According to rev-vdW-DF2, H2 S3 Se1 V2 (Pm, no. 6) has a volume of 13.6 Å³/atom.
At the r2SCAN+D3(BJ) level, stage-1 LiC$_6$ shows a density of states within about 0.2 eV of the Fermi level of 0.152 states/eV per atom.
At the EAM (force field) level, Au1 Mg4 Pd1 Pt2 (R-3m, no. 166) shows a lowest optical phonon at the zone centre (negative if imaginary) of 65.55 cm⁻¹.
At the MACE-MPA-0 (machine-learned potential) level, Ba2Pb2Ta3NbO12 (I4mm) shows a volume of 14.0 Å³/atom.